First-principles data

r²SCAN predicts that HfNbAs (P4/nmm) has a calculated band gap of 0.00 eV.
DFT-LDA gives B20 NiSi (P213) (-3% biaxial strain in the (001) plane) a density of states within about 0.2 eV of the Fermi level of 0.265 states/eV per atom, an energy relative to the unstrained cell of 7.561 meV/atom and a mean in-plane stress, positive in tension of -3.757 GPa.
HSE predicts that Y4CS2 (Cmmm, orthorhombic) has a volume of 22.5 Å³/atom.
SevenNet-l3i5 (machine-learned potential) gives Ba3MoO6 (C2/m) (+0.75% biaxial strain in the (001) plane) a volume of 17.8 Å³/atom.
GGA-PBEsol gives ZrNb2N (P4/nmm, tetragonal) a volume of 15.0 Å³/atom.
HSE predicts that HfNb5C3N3 (P3m1, trigonal) (remark: doubtful: it includes the strain energy of another functional's geometry) has a formation energy of -0.95 eV/atom.
PET-OMAD-S (machine-learned potential) gives SnSiGe2 (Pm, monoclinic) (+2% uniaxial deformation along [010]) an energy relative to the unstrained cell of 2.506 meV/atom and a uniaxial stress, positive in tension of 1.570 GPa.
GGA-PBEsol predicts that CoRuF6 (R-3, rhombohedral) (P = 3 GPa) has a net magnetic moment of 0.62 μB/atom.
MACE-MPA-0 (machine-learned potential) predicts that VRh3 (Pm-3m, cubic) (-0.75% uniaxial deformation along [111]) has a lowest optical phonon at the zone centre (negative if imaginary) of 127.0 cm⁻¹.
Stillinger-Weber (force field) predicts that Cd2ZnSeTe2 (C222, orthorhombic) (remark: doubtful: it relaxed to a cell whose proportions differ from the given one's by over 8%) has a volume of 27.9 Å³/atom.
rev-vdW-DF2 predicts that tellurium disulfide (P-3m1, trigonal) (under biaxial strain of +3% in the (0001) plane, other dimensions fixed) has an energy relative to the unstrained cell of 15.54 meV/atom and a mean in-plane stress, positive in tension of 3.204 GPa.
GAM gives CsTaF3 (Pm-3m) a formation energy of -1.68 eV/atom.
PBEsol+SOC predicts that Mn2FeGa (F-43m, cubic) ((001) biaxial strain, ε = -2%) has a density of states within about 0.2 eV of the Fermi level of 1.573 states/eV per atom, a largest spin moment on one atom of 2.021 μB and a largest orbital moment on one atom, in size of 0.067 μB.
GGA-PBEsol predicts that VMo3Ga2C2 (P3m1, trigonal) (remark: without LO-TO splitting) has a highest zone-center phonon frequency of 670 cm-1.
MACE-MPA-0+D3(BJ) (machine-learned potential) gives Ba2SrCaTa2O9 (P-3m1, trigonal) a volume of 14.6 Å³/atom.
optB86b-vdW predicts that Si2CGe (Pmm2, orthorhombic) (-0.75% uniaxial deformation along [010]) has a volume of 15.6 Å³/atom.
MACE-MPA-0+D3(BJ) (machine-learned potential) predicts that BaO4Br2 (Ccce, orthorhombic) has a formation energy of -1.12 eV/atom.
r²SCAN gives Y2AsN (P4/mmm, tetragonal) a volume of 20.0 Å³/atom.
TPSS gives NbCoSi (P4/nmm, tetragonal) a volume of 13.3 Å³/atom.
GGA-PBEsol gives MgTiRhGa (F-43m, cubic) a bulk modulus of 143 GPa.
GFN1-xTB (tight binding) gives InAl5P6 (C222, orthorhombic) (remark: without LO-TO splitting) a highest zone-center phonon frequency of 394 cm-1.
HISS gives Lu2Ni2Ga (Immm, orthorhombic) a density of states within about 0.2 eV of the Fermi level of 0.355 states/eV per atom.
GGA-PBEsol predicts that Zr3AuZn2 (P4mm, tetragonal) has a density of states within about 0.2 eV of the Fermi level of 0.484 states/eV per atom, a shear modulus (Hill average) of 40.09 GPa, a Young's modulus (Hill average) of 108.4 GPa, an elastic constant C11 of 152.8 GPa, an elastic constant C12 of 98.33 GPa and an elastic constant C13 of 113.2 GPa.
MS-B86bl predicts that ZrPd (P4/nmm, tetragonal) has a volume of 18.6 Å³/atom.